Calculated properties

[transition-state theory on r2SCAN+rVV10 (no better than guessing on published processes)] bare Ru(0001) vs. monoclinic ZrO2(-111) hydroxylated to 4.5 nm⁻² bridging OH, initial uptake of bis(ethylcyclopentadienyl)ruthenium after the inhibitor (dimethylamino)trimethylsilane (100 Pa; a full layer wherever it stays), precursor at 10 Pa (remark: this method missed its lab check on sticking probabilities; first steps on ideal surfaces, not a film's selectivity; this approach missed its lab check on selectivity; uptake on Ru(0001) is rough): log10 of the uptake rate on Ru(0001) over that on ZrO2 (150 °C) = 66.1